compound & case & method & remark & minimum Cr–O interatomic distance in charge state -1 [Å] \\
\hline
wurtzite beryllium oxide & point defect Cr$_{i}$ & DD-RSH-CAM & the guest may have taken a host atom's site & 1.93 \\